Within DFT (r2SCAN), wurtzite-type Al0.75Sc0.25N with yttrium substituted on 16.7% of the cation sites ((0001) thin film under +1% biaxial strain, one quasirandom Al28Sc12Y8N48 supercell, monodomain state) (remark: not checked against measurements) is found to have an elastic constant C11 of 257 GPa, an elastic constant C12 of 135 GPa, an elastic constant C13 of 124 GPa, an elastic constant C33 of 182 GPa and an elastic constant C44 of 97 GPa. the gas-phase reaction InH2(nPr) → InH + C3H8 was studied in transition-state theory on PBE0-D3(BJ) (remark: not checked against measurements), where its common logarithm of the unimolecular rate coefficient in the high-pressure limit (s⁻¹), 200 °C equals -9.7, its common logarithm of the unimolecular rate coefficient in the high-pressure limit (s⁻¹), 300 °C equals -5.7 and its common logarithm of the unimolecular rate coefficient in the high-pressure limit (s⁻¹), 400 °C equals -2.9.